| compound | symmetry | case | functional | result |
|---|---|---|---|---|
| orthorhombic Sc4As3S | Cmmm, #65 | (201) surface plane | DFT-r2SCAN | γ_surf 0.68 J m⁻² |
| SnV2C MAX phase | - | wavelength: 555, thickness: 200 | DFT-PBEsol | minimum plasma energy over polarizations 3.70 eV; ratio of the second-largest to the largest principal plasma energy 1; reflectance at 555 nm 47 %; Q_LSP (−ε′/ε″) at 555 nm 0.00; CIE 1976 lightness (L*) 74.3; red–green coordinate a* 1 |